With HSEsol, we obtain for a sheet of In2S3 (space group Cmc21) (1 layer) a calculated electronic band gap of 2.79 eV. When bulk In2S3 (β, I41/amd) is measured, the band gap is 2.0 eV (direct). With HSE06, we obtain for a (010)-oriented film of Ca₃Pd (thickness of about 10 Å, with substitution of the outermost Ca by Sr) a calculated electronic band gap of 0.00 eV.